When rock salt GaN with Ca on 12.5% of the cation sites and Ge on 12.5% of the cation sites (stress-free, one quasi-random Ga36Ca6Ge6N48 cell) is calculated with r²SCAN+rVV10, the volume per cation site is 21.24 Å³.

When sodium diffusing interstitially in cubic Ni3Si (space group Pm-3m) is calculated with optB86b-vdW on r²SCAN geometries (remark: not checked against measurements), the migration barrier (in all three dimensions) is 1.58 eV and the solution energy at the highest saddle (against bulk Na) is 7.23 eV.

When the oxidation of the Ge–Si bond in Ge(SiH3)3-SiH3 (a cluster model of SiGe) by aqueous H2O2 in the presence of HF (nonconcerted oxidation, 3 additional explicit H₂O, 1 M preformed etchant complex) is calculated with ωB97M-V/C-PCM//B3LYP-D4 (remark: this method missed its lab check; ωB97M-V's barriers for Ge and SiGe are far above those from measured etch rates), the Gibbs energy barrier at 25 °C (largest rise from the reactants or any minimum reached first) is 131.6 kJ/mol and the log10 of the Eyring rate per bond in s⁻¹ (25 °C, 1 mol/L of preassociated etchant) is -10.3.

We ran r²SCAN with a full core hole on an O atom (of a hydroxyl; neighbours In at 2.19 Å (which has 6 O), In at 2.24 Å (6 O), In at 2.48 Å (6 O); H at 0.979 Å; 0.98 Å from the defect) at interstitial H (charge +1; as a hydroxyl; nearest metals In at 2.5 Å, In at 2.7 Å, In at 2.9 Å, In at 3.0 Å and In at 3.1 Å) in amorphous indium-gallium oxide (3:1 In:Ga) (spectrum broadened by 1 eV, photon energies calibrated using the experimental ZnO peak) (remark: not checked against measurements; a learned potential made the glass) and found that its peak cross-section of the O K-edge absorption (1st of 3 peaks) is 1.31 Mb, its peak cross-section of the O K-edge absorption (2nd of 3 peaks) is 0.71 Mb and its peak cross-section of the O K-edge absorption (3rd of 3 peaks) is 0.77 Mb.

We ran r²SCAN on an O atom (bonded to 1 Ga and 3 Zn; 2.98 Å from the defect) at interstitial H (charge -1; as a hydroxyl; nearest metals Zn at 2.3 Å, Zn at 2.4 Å, In at 3.0 Å, Ga at 3.0 Å and In at 3.0 Å) in a-InGaZnO4 obtained at a quenching rate of 270 K ps⁻¹ (remark: such values missed their lab check; a learned potential made the glass; metals trap two of the electrons, and in HSE06 such forms are almost never as stable as charge +1) and found that its quadrupole coupling C_Q of ¹⁷O is 2.01 MHz and its field-gradient asymmetry η is 0.73.

When a nitrogen substitutional on oxygen neighboring a nitrogen substitutional on oxygen in c-In2O3 (charge +2, spin 1, about C2 symmetry, nucleus: In with 6 O at 2.12 to 2.23 Å, 4.83 Å from the atom with the most spin, mean of 2 alike) is calculated with DD-PBE0 on HSE06 geometries (remark: the sign means little, as η is near 1), the quadrupole coupling eQVzz/h of ¹¹⁵In is -105 MHz.

We ran HSE06 ΔSCF on r²SCAN+rVV10 geometries on a Co atom (in a molecule with no bond to the surface; bonded to 5 C and Co; one of 2 alike) of intact adsorbed dicobalt hexacarbonyl tert-butylacetylene on β-Si3N4(0001) with 6.0 NH2 and 6.0 NH per nm² (coverage 0.67 per nm²) (remark: not checked against measurements; less sure, as electrons probably drifted into a level that the hole pulls down; less sure for a transition metal in a compound) and found that its core-level Co 2p3/2 binding-energy shift (relative to Co bonded to 5 C and Co in gaseous CCTBA) is -0.98 eV.

When a shorted capacitor of polar (Pca21) Hf0.5Zr0.5O2 (111) between Ir(111) electrodes (6 cation planes thick, ordered alloy, fcc Ir strained to fit the film, abrupt single-domain model, polarization counted from cubic fluorite, with 1 O removed for each outermost cation at its top interface, polarized away from the top interface, planes counted from the interface that the polarization points away from) is calculated with r²SCAN+rVV10 (remark: not checked against measurements), the density of states at the Fermi level in cation plane 1 is 0.16 per eV per cation, the density of states at the Fermi level in cation plane 2 is 0.0061 per eV per cation, the density of states at the Fermi level in cation plane 3 is 0.00029 per eV per cation, the density of states at the Fermi level in cation plane 4 is 0.00025 per eV per cation, the density of states at the Fermi level in cation plane 5 is 0.0044 per eV per cation and the density of states at the Fermi level in cation plane 6 is 0.076 per eV per cation.

When Mg_Ta in a-Ta40W35Si25 (site-averaged) is calculated with RPBE on r²SCAN geometries (remark: not checked against measurements; a learned potential made the glass; only 2 sites gave a value), the substitution energy (against bulk Mg and bulk Ta) is 1.11 eV.

We ran LDA + Kubo-Greenwood on PBEsol geometries on chemical (antisite) disorder in cubic CoAl (space group Pm-3m) (order parameter η = 0.91 (η = 1 ordered, η = 0 random), parallel initial spins, ions fixed, isotropic average, Mott two-current model (channel conductivities added)) (remark: not checked against measurements; spin mixing could raise it; from only two cells; a cell was relaxed with other moments than it ended with) and found that its residual resistivity is 126 μΩ cm.

When palladium diffusion via vacancies in hexagonal Ti2AlN (space group P63/mmc) (substitutional on the Al site, paired with V_Al) is calculated with r²SCAN (remark: this method missed its lab check; diffusion in real samples may be far faster), the activation energy of diffusion with equilibrium vacancies (against bulk Al) is 4.11 eV.

When a bilayer of PtSSe (S-Pt-Se from the bottom) on ZrS2 in AbC BcA stacking (sites lettered from the bottom, anions in capitals, strained to a common lattice) is calculated with LDA (remark: not checked against measurements), the valence band maximum relative to the vacuum above is -5.524 eV and the conduction band minimum relative to the vacuum above is -4.866 eV.